Simulation summary

| crystal | symmetry | system | functional | remark | ³³S HFC tensor principal component (smallest in magnitude) [MHz] | ³³S HFC tensor principal component (intermediate in magnitude) [MHz] | largest-magnitude principal value of the ³³S hyperfine tensor [MHz] |
|---|---|---|---|---|---|---|---|
| diamond cubic Si | Fd-3m | S on Si's site next to interstitial C, charge +1, spin 1/2, about Cs symmetry, nucleus: S with 1 C at 1.74 Å and 2 Si at 2.26 Å, part of the defect, 1.74 Å from the atom with the most spin | HSE06 | the isotropic part lacks core polarization | -6.40 | -7.48 | -10.2 |